DFT results

[DFT-r2SCAN] Mg2HfZrRh2Ga2 (space group P-4m2), P-4m2 site ordering, fraction of unlike pairs = 33% (remark: doubtful): energy relative to the P-4m2 order with 100% unlike pairs = 24.87 meV/atom
[DFT (LDA)] ZrTiFe2Ir2Ga2 (space group I222) (remark: doubtful: it includes the strain energy of another functional's geometry): energy relative to the P-4m2 order with 100% unlike pairs = 69.82 meV/atom
[BEEF-vdW] Ti2VIr2CoAl2 (space group I-4) (remark: doubtful: it includes the strain energy of another functional's geometry): energy relative to the P-4m2 order with 100% unlike pairs = 68.15 meV/atom
[PET-OMat-S (machine-learned potential)] Hf2Ir2Co2InGa (space group P-4m2), P-4m2 site ordering, fraction of unlike pairs = 33%: energy relative to the P-4m2 order with 100% unlike pairs = 46.52 meV/atom
[AM05] Ti2Ru2CoCuAl2 (space group I-4) (remark: doubtful: it includes the strain energy of another functional's geometry): energy relative to the P-4m2 order with 100% unlike pairs = -14.78 meV/atom
[DFT (LDA)] ZrTiPd2Si2 (space group I-4) (remark: doubtful: it includes the strain energy of another functional's geometry): energy relative to the P-4m2 order with 100% unlike pairs = 469.7 meV/atom
[optPBE-vdW] Ti2FeIr2CuGa2 (space group P-4m2), P-4m2 order with 67% unlike pairs (remark: doubtful: it includes the strain energy of another functional's geometry): energy relative to the P-4m2 order with 100% unlike pairs = 35.65 meV/atom